## RbTlHgBr4 (space group P21/m)
r²SCAN+rVV10 shifted to the HSE06 gap results
direct-transition absorption onset at α = 1 × 10⁴ cm⁻¹: 3.65 eV
computed onset–gap separation (E_onset − E_gap): 0.09 eV
direct-transition absorption onset at α = 10 × 10⁴ cm⁻¹: 3.78 eV
absorption coefficient at 589 nm from direct transitions: 0.00 per μm
limiting efficiency of a 0.5-micrometre-thick solar cell based on the direct absorption spectrum: 0.7 %

## PuC10O2N2H10Cl4 (space group P-1)
r²SCAN+rVV10 shifted to the HSE06 gap results
direct-transition absorption onset at α = 1 × 10⁴ cm⁻¹: 3.57 eV
computed onset–gap separation (E_onset − E_gap): 0.51 eV
direct-transition absorption onset at α = 10 × 10⁴ cm⁻¹: 3.92 eV
absorption coefficient at 589 nm from direct transitions: 0.00 per μm
limiting efficiency of a 0.5-micrometre-thick solar cell based on the direct absorption spectrum: 1.3 %

## CdNiTe2O6 (space group P1)
r²SCAN+U shifted to the HSE06 gap results
direct-transition absorption onset at α = 1 × 10⁴ cm⁻¹: 4.03 eV
computed onset–gap separation (E_onset − E_gap): 0.26 eV
direct-transition absorption onset at α = 10 × 10⁴ cm⁻¹: 4.27 eV
absorption coefficient at 589 nm from direct transitions: 0.00 per μm
limiting efficiency of a 0.5-micrometre-thick solar cell based on the direct absorption spectrum: 0.1 %

## BVO (space group Pnna)
r²SCAN shifted to the HSE06 gap results
direct-transition absorption onset at α = 1 × 10⁴ cm⁻¹: 3.54 eV
computed onset–gap separation (E_onset − E_gap): 0.21 eV
direct-transition absorption onset at α = 10 × 10⁴ cm⁻¹: 3.78 eV
absorption coefficient at 589 nm from direct transitions: 0.00 per μm
limiting efficiency of a 0.5-micrometre-thick solar cell based on the direct absorption spectrum: 1.0 %

## C17H21N (space group P-1)
r²SCAN+rVV10 shifted to the HSE06 gap results
direct-transition absorption onset at α = 1 × 10⁴ cm⁻¹: 4.87 eV
computed onset–gap separation (E_onset − E_gap): 0.03 eV
direct-transition absorption onset at α = 10 × 10⁴ cm⁻¹: 5.59 eV
absorption coefficient at 589 nm from direct transitions: 0.00 per μm
limiting efficiency of a 0.5-micrometre-thick solar cell based on the direct absorption spectrum: 0.0 %

## AgTaAs2O8 (space group P-3m1)
r²SCAN shifted to the HSE06 gap results
direct-transition absorption onset at α = 1 × 10⁴ cm⁻¹: 4.90 eV
computed onset–gap separation (E_onset − E_gap): 0.33 eV
direct-transition absorption onset at α = 10 × 10⁴ cm⁻¹: 5.48 eV
absorption coefficient at 589 nm from direct transitions: 0.00 per μm
limiting efficiency of a 0.5-micrometre-thick solar cell based on the direct absorption spectrum: 0.0 %

## C13H11ClO3 (space group P2_1)
r²SCAN+rVV10 shifted to the HSE06 gap results
direct-transition absorption onset at α = 1 × 10⁴ cm⁻¹: 3.35 eV
computed onset–gap separation (E_onset − E_gap): 0.21 eV
direct-transition absorption onset at α = 10 × 10⁴ cm⁻¹: 3.37 eV
absorption coefficient at 589 nm from direct transitions: 0.00 per μm
limiting efficiency of a 0.5-micrometre-thick solar cell based on the direct absorption spectrum: 1.8 %

## thallium mercury manganese chloride (TlHgMnCl5) (space group C2/c)
r²SCAN+U+rVV10 shifted to the HSE06 gap results
direct-transition absorption onset at α = 1 × 10⁴ cm⁻¹: 3.28 eV
computed onset–gap separation (E_onset − E_gap): 0.16 eV
direct-transition absorption onset at α = 10 × 10⁴ cm⁻¹: 3.84 eV
absorption coefficient at 589 nm from direct transitions: 0.00 per μm
limiting efficiency of a 0.5-micrometre-thick solar cell based on the direct absorption spectrum: 2.1 %

## tetragonal Pb2CsBr5 (space group I4/mcm)
r²SCAN+rVV10 shifted to the HSE06 gap results
direct-transition absorption onset at α = 1 × 10⁴ cm⁻¹: 4.19 eV
computed onset–gap separation (E_onset − E_gap): 0.32 eV
direct-transition absorption onset at α = 10 × 10⁴ cm⁻¹: 4.38 eV
absorption coefficient at 589 nm from direct transitions: 0.00 per μm
limiting efficiency of a 0.5-micrometre-thick solar cell based on the direct absorption spectrum: 0.0 %

## Na2TlSbF6 (space group R3)
r²SCAN shifted to the HSE06 gap results
direct-transition absorption onset at α = 1 × 10⁴ cm⁻¹: 5.48 eV
computed onset–gap separation (E_onset − E_gap): 0.12 eV
direct-transition absorption onset at α = 10 × 10⁴ cm⁻¹: 5.85 eV
absorption coefficient at 589 nm from direct transitions: 0.00 per μm
limiting efficiency of a 0.5-micrometre-thick solar cell based on the direct absorption spectrum: 0.0 %

## lead tantalum niobium oxide (PbTaNbO6) (space group P-31c)
r²SCAN shifted to the HSE06 gap with spin–orbit coupling results
direct-transition absorption onset at α = 1 × 10⁴ cm⁻¹: 3.85 eV
computed onset–gap separation (E_onset − E_gap): 0.51 eV
direct-transition absorption onset at α = 10 × 10⁴ cm⁻¹: 4.45 eV
absorption coefficient at 589 nm from direct transitions: 0.00 per μm
limiting efficiency of a 0.5-micrometre-thick solar cell based on the direct absorption spectrum: 0.4 %

## VN2F4 (space group P2/m)
r²SCAN+U+rVV10 shifted to the HSE06 gap results
direct-transition absorption onset at α = 1 × 10⁴ cm⁻¹: 5.79 eV
computed onset–gap separation (E_onset − E_gap): 1.74 eV
direct-transition absorption onset at α = 10 × 10⁴ cm⁻¹: 6.29 eV
absorption coefficient at 589 nm from direct transitions: 0.00 per μm
limiting efficiency of a 0.5-micrometre-thick solar cell based on the direct absorption spectrum: 0.0 %

## V4O3F9 (space group P1)
r²SCAN+U shifted to the HSE06 gap results
direct-transition absorption onset at α = 1 × 10⁴ cm⁻¹: 3.07 eV
computed onset–gap separation (E_onset − E_gap): 0.15 eV
direct-transition absorption onset at α = 10 × 10⁴ cm⁻¹: 3.18 eV
absorption coefficient at 589 nm from direct transitions: 0.00 per μm
limiting efficiency of a 0.5-micrometre-thick solar cell based on the direct absorption spectrum: 3.6 %

## potassium samarium actinium selenide (K3Sm2AcSe6) (space group C2/m)
r²SCAN+rVV10 shifted to the HSE06 gap results
remark: 4f levels left out
direct-transition absorption onset at α = 1 × 10⁴ cm⁻¹: 3.33 eV
computed onset–gap separation (E_onset − E_gap): 0.46 eV
direct-transition absorption onset at α = 10 × 10⁴ cm⁻¹: 3.51 eV
absorption coefficient at 589 nm from direct transitions: 0.00 per μm
limiting efficiency of a 0.5-micrometre-thick solar cell based on the direct absorption spectrum: 1.8 %

## bismuth scandate (space group Pnma)
r²SCAN shifted to the HSE06 gap with spin–orbit coupling results
direct-transition absorption onset at α = 1 × 10⁴ cm⁻¹: 3.60 eV
computed onset–gap separation (E_onset − E_gap): 0.07 eV
direct-transition absorption onset at α = 10 × 10⁴ cm⁻¹: 3.80 eV
absorption coefficient at 589 nm from direct transitions: 0.00 per μm
limiting efficiency of a 0.5-micrometre-thick solar cell based on the direct absorption spectrum: 0.9 %

## C10H16BrCuN4Se2 (space group C2/c)
r²SCAN+rVV10 shifted to the HSE06 gap results
direct-transition absorption onset at α = 1 × 10⁴ cm⁻¹: 4.21 eV
computed onset–gap separation (E_onset − E_gap): 0.00 eV
direct-transition absorption onset at α = 10 × 10⁴ cm⁻¹: 4.22 eV
absorption coefficient at 589 nm from direct transitions: 0.00 per μm
limiting efficiency of a 0.5-micrometre-thick solar cell based on the direct absorption spectrum: 0.0 %